According to r²SCAN with HSE06 band edges, a cadmium contact on cadmium sulfide (10-10) (remark: this method failed a lab check: a barrier's change between two contacts on one III–V crystal; this method failed a lab check: a barrier's change between two nitrides or other such compounds on Si or Ge) has an n-type SBH of 0.344 eV and a p-type SBH of 1.82 eV.

At the r²SCAN+rVV10 with HSE06 band edges level, the rock-salt niobium nitride (100)/chalcopyrite silver indium telluride (110) contact (remark: this method failed a lab check: a barrier's change between two metals on one substrate) shows an n-type SBH of 0.312 eV and a p-type SBH of 0.485 eV.

At the r²SCAN with hybrid band edges level, a-Sc₀.₆Ti₀.₄O₁.₇ on 4H-SiC (remark: a learned potential made the glass; this method failed a lab check: barrier for electrons) shows an electron injection barrier of -0.253 eV.

At the r²SCAN+rVV10 with HSE06 band edges level, Fm-3m TiN(100) on R-3m RbTmO2(0001) (remark: this method failed a lab check: a barrier's change between two metals on one substrate; 4f levels left out) shows an n-type SBH of 4.32 eV and a p-type SBH of 0.799 eV.

According to r²SCAN+rVV10 with HSE06 band edges, the tetragonal titanium trialuminide (112)/cubic zinc sulfide (110) contact (remark: this method failed a lab check: a barrier's change between two metals on one substrate) has an n-type SBH of 1.13 eV and a p-type SBH of 2.27 eV.

At the r²SCAN+rVV10 with HSE06 band edges level, the single-layer phosphorene/Cu₃Au (111) interface (remark: this method failed a lab check: a barrier's change between two contacts, against spectra) shows an n-type SBH of 0.435 eV and a p-type SBH of 1.08 eV.

At the r²SCAN with HSE06 band edges level, a silver contact on zinc sulfide (001) (remark: this method failed a lab check: a barrier's change between two contacts on one III–V crystal; this method failed a lab check: a barrier's change between two nitrides or other such compounds on Si or Ge) shows an n-type SBH of 1.89 eV and a p-type SBH of 1.47 eV. When Ag on ZnS is measured, the Schottky barrier for electrons is 1.65 eV (298 K, vacuum-cleaved surface, photoresponse).

According to r²SCAN+rVV10 with HSE06 band edges, Fm-3m Al(100) on P4/nmm TmOI(001) (remark: this method failed a lab check: a barrier's change between two metals on one substrate; 4f levels left out) has an n-type SBH of 1.57 eV and a p-type SBH of 2.44 eV.

At the r²SCAN+rVV10 with HSE06 band edges level, the hexagonal rhenium (0001)/rhombohedral indium borate (10-11) contact (remark: this method failed a lab check: a barrier's change between two metals on one substrate) shows an n-type SBH of 1.30 eV and a p-type SBH of 3.46 eV.

At the r²SCAN with HSE06 band edges level, YSi on AlGaSb2(001) (remark: this method failed a lab check: a barrier's change between two contacts on one III–V crystal; this method failed a lab check: a barrier's change between two nitrides or other such compounds on Si or Ge) shows an n-type SBH of 0.349 eV and a p-type SBH of 0.499 eV.

According to r²SCAN+rVV10 with HSE06 band edges, the rock-salt niobium nitride (100)/hexagonal aluminum nitride (10-10) contact (remark: this method failed a lab check: a barrier's change between two metals on one substrate) has an n-type SBH of 2.62 eV and a p-type SBH of 3.02 eV.

At the r²SCAN+rVV10 with HSE06 band edges level, the face-centered cubic lead (100)/cubic boron arsenide (110) contact (remark: this method failed a lab check: a barrier's change between two metals on one substrate) shows an n-type SBH of 1.54 eV and a p-type SBH of 0.217 eV.

At the r²SCAN+rVV10 with HSE06 band edges level, P6/mmm YbSi2(10-11) on Pnma Sb2S3(100) (remark: this method failed a lab check: a barrier's change between two metals on one substrate) shows an n-type SBH of 0.260 eV and a p-type SBH of 1.52 eV.

At the r²SCAN+rVV10 with HSE06 band edges level, the W5Si3-type pentavanadium trisilicide (110)/tetragonal Ag₂BaGeS₄ (001) contact, fit 2 (remark: this method failed a lab check: a barrier's change between two metals on one substrate) shows an n-type SBH of 0.575 eV and a p-type SBH of 1.05 eV.

According to r²SCAN+rVV10 with HSE06 band edges, monolayer HfSe2 on Ti(0001) (remark: the sheet didn't stay whole; this method failed a lab check: a barrier's change between two contacts, against spectra) has an n-type SBH of 0.426 eV and a p-type SBH of 0.710 eV.

At the r²SCAN+rVV10 with HSE06 band edges level, the hexagonal close-packed osmium (10-11)/orthorhombic perovskite yttrium scandate (110) contact (remark: this method failed a lab check: a barrier's change between two metals on one substrate) shows an n-type SBH of 2.96 eV and a p-type SBH of 3.34 eV.